Ga2Se2Te [I41md] by DFT (LDA) → lowest ω_opt(Γ) (< 0 if imaginary) 41.67 1/cm
cubic Ba4O3 [#215], +1.2% isotropic strain within the (111) plane by DFT (r2SCAN) → lowest ω_opt(Γ) (< 0 if imaginary) 75.14 1/cm
tetragonal FeTi4 [#87] by hybrid DFT (HSE06) → lowest ω_opt(Γ) (< 0 if imaginary) -66.16 1/cm
orthorhombic MgPb2SSe2 [#44], +1.5% uniaxial deformation along [100] by DFT-PBEsol → lowest ω_opt(Γ) (< 0 if imaginary) 42.85 1/cm
tetragonal F2Sr2Te2Zn [#115] by hybrid DFT (HSE06) → lowest ω_opt(Γ) (< 0 if imaginary) 62.00 1/cm
trigonal In2Rh2Sn [#164], +1.5% isotropic strain within the (0001) plane by DFT-PBEsol → lowest ω_opt(Γ) (< 0 if imaginary) 100.6 1/cm
tetragonal Au3V [#139] by hybrid DFT (HSE06) (remark: not the ground state) → lowest ω_opt(Γ) (< 0 if imaginary) 37.35 1/cm
cubic CoGeSn [#216] by DFT-PBEsol → lowest ω_opt(Γ) (< 0 if imaginary) 154.5 1/cm, electron-phonon coupling constant λ 0.488, average distance an electron travels between collisions at 300 K 6.005 nm
tetragonal CsF5Pb2 [#139] by PET-MAD-S 1.6+D3(BJ) (machine-learned potential) → lowest ω_opt(Γ) (< 0 if imaginary) 50.80 1/cm
trigonal ordered Cs0.5Na0.5ZnP [#164] by PET-OMat-S (machine-learned potential) → lowest ω_opt(Γ) (< 0 if imaginary) 49.57 1/cm, average κ_L at 300 K 2.373 W/(m·K), κ_lat ⊥ c at 300 K 3.250 W/(m·K), κ_L,c(300 K) 0.617 W/(m·K), direction-averaged lattice contribution to the thermal conductivity at 300 K with every element isotopically pure 2.417 W/(m·K)
hexagonal NV3 [#182] by DFT-PBEsol → lowest ω_opt(Γ) (< 0 if imaginary) 108.7 1/cm
Hf3Zn2In [P4/mmm], +1% uniaxial strain along [001] by DFT-PBEsol → lowest ω_opt(Γ) (< 0 if imaginary) 62.32 1/cm
GaAl2N3 [P63mc], at 16 GPa by DFT (r2SCAN) → lowest ω_opt(Γ) (< 0 if imaginary) 89.88 1/cm, average κ_L at 300 K 206.3 W/(m·K), κ_lat ⊥ c at 300 K 250.2 W/(m·K), κ_L,c(300 K) 118.7 W/(m·K), direction-averaged lattice contribution to the thermal conductivity at 300 K with every element isotopically pure 219.8 W/(m·K)
tetragonal Pt4Sb [#87] by PET-MAD-S 1.6 (machine-learned potential) → lowest ω_opt(Γ) (< 0 if imaginary) 76.21 1/cm
MgSn2Bi2 [Cmc21], on the lattice of MgSn2Sb2 by MACE-MPA-0 (machine-learned potential) → lowest ω_opt(Γ) (< 0 if imaginary) 19.65 1/cm
L12 Ni3Fe [Pm-3m] by DFT (r2SCAN) → lowest ω_opt(Γ) (< 0 if imaginary) 215.5 1/cm